Computed values

r2SCAN gives a neutral Nb vacancy (site 3 of 3) in TaNb3VN5 (space group Amm2) (50-atom cell) a density of electronic states g(E) within roughly 0.4 eV on either side of the Fermi level of 0.190 states/eV per atom.
HSE06 gives a Ru atom occupying a Mn lattice site in MnSn2 (manganese distannide) (space group No. 140) (12.5% Ru doping) a density of electronic states g(E) within roughly 0.4 eV on either side of the Fermi level of 0.405 states/eV per atom, a degree of spin polarisation around EF of -13.47 %, a net spin magnetic moment per cell of 26.98 Bohr magnetons and a maximum spin magnetic moment on a single atom of 4.285 Bohr magnetons.
BEEF-vdW gives a neutral Si vacancy (site 5 of 5) in Si5C (space group Cmc21) (60-atom cell) a density of electronic states g(E) within roughly 0.4 eV on either side of the Fermi level of 0.073 states/eV per atom.
r2SCAN+SOC predicts that neutral C in an interstitial position in Au3In4Sn2 (space group No. 119) (45-atom host supercell) has a density of electronic states g(E) within roughly 0.4 eV on either side of the Fermi level of 0.333 states/eV per atom.
PBEsol predicts that Ta6Cr5Mn (space group No. 71) has a density of electronic states g(E) within roughly 0.4 eV on either side of the Fermi level of 0.918 states/eV per atom, a Hill shear modulus of 83.65 GPa, a Young's modulus E in the Hill approximation of 225.0 GPa, a νH of 0.345, a vL (polycrystal) of 5.099 km/s and a polycrystalline transverse sound velocity of 2.481 km/s.
mBEEF predicts that a neutral W-site vacancy in W2Al5 (space group No. 127) (42-atom host supercell) has a density of electronic states g(E) within roughly 0.4 eV on either side of the Fermi level of 0.411 states/eV per atom.
BEEF-vdW gives a Li atom occupying a Pd lattice site in YPdZnGe2 (space group No. 119) (1-in-5 replacement) a density of electronic states g(E) within roughly 0.4 eV on either side of the Fermi level of 0.250 states/eV per atom.
rev-vdW-DF2 gives MgNiAu6 (space group No. 123) a density of electronic states g(E) within roughly 0.4 eV on either side of the Fermi level of 0.486 states/eV per atom.